Computed values

Calculations on NaHf2N3 [P-3m1] with PET-MAD-S 1.6 (machine-learned potential) yield a lowest optical phonon at the zone centre (negative if imaginary) of 69.56 cm⁻¹.

Calculations on Zn8AgAu [P2/m] (on the lattice of Ni8AgAu) with DFT-PBEsol yield a lowest optical phonon at the zone centre (negative if imaginary) of 63.91 cm⁻¹.

Calculations on AuSeO3 [P-1] with rVV10 yield a lowest optical phonon at the zone centre (negative if imaginary) of 40.48 cm⁻¹.

Calculations on ScO2 [C2/m] (+1.5% uniaxial strain along [100]) with DFT-HSE06 yield a lowest optical phonon at the zone centre (negative if imaginary) of 203.6 cm⁻¹.